Computed values

TlCoBiCl6 (space group P312), (11-20) slab, 6.7 Å thick film; HSE06; net magnetic moment: 0.33 μB/atom